- VWMoSe$_6$ (Cm, No. 8): PET-OMat-S (machine-learned potential) (remark: doubtful: it includes the strain energy of another functional's geometry) mixing energy relative to Mo$_2$VSe$_6$ and W$_2$VSe$_6$ in the Cm structure -1.385 meV/atom